First-principles data

| Compound | System | Theory | Result |
|---|---|---|---|
| the second intermediate in the aqueous cleavage of the Ge-O bond of Ge(OH)3-OSiH3 (a cluster model of SiGe's oxide) by H3PO4 | 4 further explicit waters, etchant at 1 mol/L, associative path; at this point: adduct | B3LYP-D4/C-PCM | Ge-O distance (bond to the leaving group) 2.193 Å |
| intermediate in the aqueous cleavage of the Ge-O bond of Ge(OH)3-OH by F⁻ | 3 further explicit waters, etchant at 1 mol/L, associative path; at this point: adduct | B3LYP-D4/C-PCM | Ge-O distance (bond to the leaving group) 1.814 Å; Ge-F distance (new bond) 1.903 Å; angle between the new bond and the bond to the leaving group 88 degrees |
| second intermediate in the aqueous cleavage of the Ge-O bond of Ge(OH)F2-OSiH3 (a cluster model of SiGe's oxide) by HF | 3 further explicit waters, etchant at 1 mol/L, associative path; at this point: adduct | B3LYP-D4/C-PCM | Ge-O distance (bond to the leaving group) 1.810 Å |